First-principles data

| Compound | Symmetry | System | Functional | Result |
|---|---|---|---|---|
| tetragonal MoC (molybdenum monocarbide) | P4$_2$mc, tetragonal | - | r²SCAN | shear modulus 255 GPa; Young's modulus 621 GPa |
| monoclinic Ti$_5$NbC$_6$ | C2/m, monoclinic | - | r²SCAN | volume 10.3 Å³/atom |
| orthorhombic TaNi$_2$Pt | Pmn2$_1$, orthorhombic | - | r²SCAN | volume 13.3 Å³/atom |
| SiC | Pnma | gap: HSE06, wavelength: 589, thickness: 500 | r2SCAN with independent particles and HSE06's gap, at 589 nm | refractive index at 589 nm, if that lies below the direct gap 2.57; birefringence at 589 nm, if that lies below the direct gap 0.062 |